Task: estimate the ωB97M-V/SMD//B3LYP-D4 result for the intermediate in the aqueous cleavage of the Si-H bond of Si(SiH3)F2-H (a cluster model of silicon) by water (helped by H3PO4) (3 further explicit waters, etchant at 1 mol/L, associative path; at this point: adduct).
Answer: Wiberg bond index (WBI) for the Si-H bond to the departing group 0.86, central Si atomic charge (IAO) 1.31 e, net atomic charge of the leaving H from IAO population analysis -0.21 e and WBI(Si–O, new bond) 0.65